Computed values

Formula & Case & Functional & Remark & Minimum non-bonding separation of adsorbate Se from surface H [angstrom] & Largest Δd(Se-H) on adsorption [angstrom] \\
\hline
H$_2$Se adsorbed on the hydrogen-terminated Si$_{0.5}$Ge$_{0.5}$(100) surface with a (2×1) dimer reconstruction and a single H on each dimer atom & molecular adsorbate, areal density 0.82 nm⁻² & r2SCAN+rVV10 & one random arrangement of the alloy & 2.83 & 0.004 \\